DFT results

r2SCAN+SOC gives a Cd dopant on an Ag site in Ru6CoAg (space group P4/mmm, no. 123) (1 in 4) a substitutional energy of -0.2 eV.